When ScNbBi2 intermetallic (P-3m1) is calculated with r2SCAN+rVV10, the formation energy is -0.26 eV per atom.
We ran HSE06+D3 on GeSi11C12 (Pm) and found that its formation energy is -0.29 eV per atom.
When Zr4Cu4In3Ge (zirconium copper indium germanide) (P-43m) is calculated with r²SCAN, the density is 7.45 g/cm³, the energy above competing phases is 73 meV/atom, the cohesive energy is 4.47 eV/atom and the states at Fermi level is 0.24 per eV per atom.
When CaBe8N6 (P-6) is calculated with r2SCANh, the magnetic moment is 0.00 μB per atom.
We ran r²SCAN on Sc2MoSi2 (scandium molybdenum silicide) (C2/m) and found that its bulk modulus is 118 GPa.
We ran r2SCAN+U+rVV10 on Fe3Si4O10(OH)2 (P1) and found that its theoretical band gap is 2.70 eV.
When B3Se2S (C2/m) is calculated with HSE, the theoretical least direct gap is 3.61 eV, the theoretical band gap with spin-orbit coupling is 3.40 eV, the density is 3.37 g/cm³ and the energy above competing phases is 9 meV/atom.
We ran r²SCAN on SrPt3Al2 intermetallic (P6/mmm) and found that its density is 11.03 g/cm³, its energy above competing phases is -37 meV/atom, its cohesive energy is 5.44 eV/atom and its states at Fermi level is 0.22 per eV per atom.
We ran r²SCAN on BiRhO3 (Pnma) and found that its magnetic moment is 0.00 μB per atom.
When perovskite CdTiO3 (Pnma) is calculated with r²SCAN, the magnetic moment is 0.00 μB per atom.
We ran r²SCAN on MnV2O3 (manganese vanadium oxide) (C2/m) and found that its volume is 10.1 Å³ per atom.
When Cs2TlBiS3 (Pnma) is calculated with r2SCAN+rVV10, the bulk modulus is 13 GPa.